DFT results

At the HSE06-D3(BJ)//r2SCAN+rVV10 level, the etch step (*Si)GeH(OH)2 + HCl(g) → *SiH + GeHCl(OH)2(g) (HCl breaking the last Ge-Si back bond) on Si(111), with one H on each top Si atom (1.15 nm² cell) (remark: r2SCAN+rVV10 missed its lab check on barriers) shows an activation barrier (from the adsorbed state) of 1.67 eV, a transition-state energy (relative to the separated reactants) of 1.27 eV and a reverse barrier (from the adsorbed products) of 1.72 eV. At the ωB97M-V//r2SCAN+rVV10 level, the reaction O-H* + BBr3 → O-BBr2* + HBr (first ligand exchange) on α-cristobalite SiO2(101) with 4.9 single silanols per nm² (1.63 nm² cell) (remark: r2SCAN+rVV10 missed its lab check on barriers) shows an activation barrier (from the adsorbed state) of 0.39 eV, a transition-state energy (relative to the separated reactants) of -0.47 eV, a reverse barrier (from the adsorbed products) of 0.72 eV and an overall barrier (largest rise from any state to a later one, desorption included) of 0.39 eV. According to HSE06-D3(BJ)//r2SCAN+rVV10, the reaction N-H* + RuCp2 → N-Ru(C5H5)* + CpH (first ligand exchange) on β-Si3N4(0001), surface coverage 6.0 NH2 nm⁻² and 6.0 NH nm⁻² (1.50 nm² cell) (remark: r2SCAN+rVV10 missed its lab check on barriers) has an activation barrier (from the adsorbed state) of 2.85 eV, a transition-state energy (relative to the separated reactants) of 2.21 eV, a reverse barrier (from the adsorbed products) of 0.62 eV and an overall barrier (largest rise from any state to a later one, desorption included) of 3.34 eV.